Simulation summary

orthorhombic lead chloride (+0.8% uniaxial deformation along [100]) was studied in HSE06@PBE, where its calculated energy band gap equals 4.78 eV. When unstrained PbCl2 (orthorhombic, Pnma) is measured, the band gap is 4.88 eV (298 K).